{"formula": "CsKCuBr4", "sg": "P21/m", "xc": "r2SCAN+rVV10", "average volume per atom [A^3/atom]": 33.0}
{"formula": "Zr2Ni2Zn", "sg": "P4/mbm", "xc": "r²SCAN", "average volume per atom [A^3/atom]": 16.0}
{"formula": "CaVBr4", "sg": "C2/m", "xc": "r2SCAN+U+rVV10", "average volume per atom [A^3/atom]": 28.9}
{"formula": "Ba3OTe2", "sg": "Pnma", "xc": "r2SCAN+rVV10", "average volume per atom [A^3/atom]": 36.3}